Simulation summary

According to r2SCAN+rVV10 with HSE06 band edges, a film of hexagonal VB2(10-11) on hexagonal WS2(0001) (remark: this method failed a lab check: a barrier's change between two metals on one substrate) has an electron Schottky barrier of 0.461 eV and a hole Schottky barrier of 1.04 eV. According to r2SCAN+rVV10 with HSE06 band edges, a film of hexagonal Yb3Si5(10-10) on trigonal La2O2S(0001) (remark: this method failed a lab check: a barrier's change between two metals on one substrate) has an electron Schottky barrier of 1.22 eV and a hole Schottky barrier of 2.86 eV. According to r2SCAN+rVV10 with HSE06 band edges, a film of cubic ScAl3(100) on tetragonal ScPO4(110) (remark: this method failed a lab check: a barrier's change between two metals on one substrate) has an electron Schottky barrier of 1.54 eV and a hole Schottky barrier of 5.17 eV. At the r2SCAN+rVV10 with HSE06 band edges level, a film of cubic Pt(111) on orthorhombic PbO(100) (remark: this method failed a lab check: a barrier's change between two metals on one substrate) shows an electron Schottky barrier of 1.17 eV and a hole Schottky barrier of 1.73 eV. Experimentally, Pt on PbO has a Schottky barrier for electrons of 0.95 eV (300 K). At the r2SCAN+rVV10 with HSE06 band edges level, a VS2 contact to ML MoTe2 (remark: this method failed a lab check: a barrier's change between two contacts, against spectra) shows an electron Schottky barrier of 1.31 eV and a hole Schottky barrier of 0.0638 eV. At the r2SCAN+rVV10 with HSE06 band edges level, Pm-3m CuAu3(100) on C2/m Al2O3(100) (remark: this method failed a lab check: a barrier's change between two metals on one substrate) shows an electron Schottky barrier of 2.24 eV and a hole Schottky barrier of 4.40 eV. At the r2SCAN+rVV10 with HSE06 band edges level, a film of cubic Cu(111) on orthorhombic SrIn2O4(100) (remark: this method failed a lab check: a barrier's change between two metals on one substrate) shows an electron Schottky barrier of 0.812 eV and a hole Schottky barrier of 2.68 eV. According to r2SCAN with HSE06 band edges, CaGe on Ge(001) has an electron Schottky barrier of 0.469 eV and a hole Schottky barrier of 0.183 eV. According to r2SCAN+rVV10 with HSE06 band edges, a film of Pb(111) on orthorhombic perovskite-type SrHfO3(001) has an electron Schottky barrier of 1.93 eV. According to r2SCAN+rVV10 with HSE06 band edges, a film of tetragonal FeNi(101) on cubic Mg2Ge(111) (remark: this method failed a lab check: a barrier's change between two metals on one substrate) has an electron Schottky barrier of -0.105 eV and a hole Schottky barrier of 0.526 eV. At the r2SCAN+rVV10 with HSE06 band edges level, a film of Na(110) on rhombohedral perovskite-type LaAlO3(11−20) shows an electron Schottky barrier of 0.668 eV. According to r2SCAN+rVV10 with HSE06 band edges, a NbN(100) contact to ML WSe2 (remark: this method failed a lab check: a barrier's change between two contacts, against spectra) has an electron Schottky barrier of 0.327 eV and a hole Schottky barrier of 1.42 eV. According to r2SCAN+rVV10 with HSE06 band edges, a film of hexagonal MoC(11-20) on rhombohedral CaPtF6(01-12) (remark: this method failed a lab check: a barrier's change between two metals on one substrate) has an electron Schottky barrier of 1.04 eV and a hole Schottky barrier of 3.61 eV. According to r2SCAN+rVV10 with HSE06 band edges, Cmcm TiSi2(001) on R3m InGaZnO4(11-20) (remark: this method failed a lab check: a barrier's change between two metals on one substrate) has an electron Schottky barrier of -0.117 eV and a hole Schottky barrier of 3.10 eV. At the r2SCAN+rVV10 with HSE06 band edges level, P63/mmc Ti2AlC(0001) on Pmn21 Ag3PSe4(010) (remark: this method failed a lab check: a barrier's change between two metals on one substrate) shows an electron Schottky barrier of 0.241 eV and a hole Schottky barrier of 1.09 eV. According to r2SCAN+rVV10 with HSE06 band edges, a film of tetragonal WSi2(110) on tetragonal La2O2Te(103), fit 3 (remark: this method failed a lab check: a barrier's change between two metals on one substrate) has an electron Schottky barrier of 1.21 eV and a hole Schottky barrier of 1.41 eV.